DFT results

At the r2SCAN+rVV10 level, the reaction Hf-O + H2O → Hf-OH + H-O of one molecule with one Hf-O bond in vitreous Hf2Si2O5N2 (at one 2.36 Å bond picked as typical, with the attacked Hf bonded to 6 O and 1 N, and the leaving O to 3 Hf at angles of 91° and 124° to the bond, before the molecule comes) (remark: a learned potential made the glass) shows a Bader charge of the attacked Hf of 2.60 e and a Bader charge of the leaving O of -1.27 e.

According to r2SCAN+rVV10, the reaction Hf-O + H2 → Hf-H + H-O of one molecule with one Hf-O bond in vitreous HfO2 (at one 2.35 Å bond picked for a low transition state, with the attacked Hf bonded to 6 O, and the leaving O to 3 Hf at angles of 101° and 139° to the bond, before the molecule comes) (remark: a learned potential made the glass) has a Bader charge of the attacked Hf of 2.64 e and a Bader charge of the leaving O of -1.30 e.

At the r2SCAN+rVV10 level, the reaction Hf-O + HF → Hf-F + H-O of one molecule with one Hf-O bond in vitreous HfAl2O5 (at one 2.07 Å bond picked for a low product, with the attacked Hf bonded to 7 O, and the leaving O to 2 Al and 1 Hf at angles of 103° and 104° to the bond, before the molecule comes) (remark: a learned potential made the glass) shows a Bader charge of the attacked Hf of 2.62 e and a Bader charge of the leaving O of -1.53 e.